formula	space group	system	theory	remark	net moment [μB per atom]
FeNi3B2	Fmm2	(110) surface, 7.2 Å film	GGA-PBEsol	not the ground state	0.42
VNbAs2Br2	#8	-	GGA-PBE	-	0.20
Ru	-	(10-10) surface slab, t ≈ 9 Å, outermost Ru atoms replaced with Co	LDA	-	0.27
CoFe intermetallic	-	(001) surface slab, ~8 Å thick ({110} of the parent cubic lattice)	GGA-PBEsol	-	2.21